{"formula": "CuSiBiS", "sg": "R3m", "xc": "MACE-MPA-0+D3(BJ) (machine-learned potential)", "stiffness matrix element C44 [GPa]": 15.82, "Poisson's ratio (Voigt–Reuss–Hill average)": 0.354, "longitudinal sound speed in the polycrystalline material [km s⁻¹]": 3.870, "transverse sound velocity vt of the polycrystalline aggregate [km s⁻¹]": 1.841, "Debye temperature from elastic constants [K]": 218.4}
{"formula": "ThBi", "sg": "Pm-3m", "xc": "PBEsol", "stiffness matrix element C44 [GPa]": 38.45, "Poisson's ratio (Voigt–Reuss–Hill average)": 0.331, "longitudinal sound speed in the polycrystalline material [km s⁻¹]": 3.150, "transverse sound velocity vt of the polycrystalline aggregate [km s⁻¹]": 1.583, "Debye temperature from elastic constants [K]": 171.4}